LaNi2(111)/Be(0001) stack by r²SCAN+rVV10 -> work function difference (LaNi2 minus Be) -2.30 eV
ZrPtGe(100)/WN(10-12) stack by r²SCAN+rVV10 (remark: the work of separation and contact potential missed their lab checks) -> work function difference (ZrPtGe minus WN) -1.13 eV
Co2Al9(101)/TaSi2(0001) stack by r²SCAN+rVV10 (remark: the work of separation and contact potential missed their lab checks) -> work function difference (Co2Al9 minus TaSi2) 0.06 eV
P-62m TaN(11-20) on Pm-3m RuAl(100) by r²SCAN+rVV10 -> work function difference (TaN minus RuAl) 0.82 eV
Nb3B2(110)/NbRh3(110) stack by r²SCAN+rVV10 (remark: the work of separation and contact potential missed their lab checks) -> work function difference (Nb3B2 minus NbRh3) -0.56 eV
ScNi2(111)/AuSn(0001) stack by r²SCAN+rVV10 (remark: the work of separation and contact potential missed their lab checks) -> work function difference (ScNi2 minus AuSn) -0.31 eV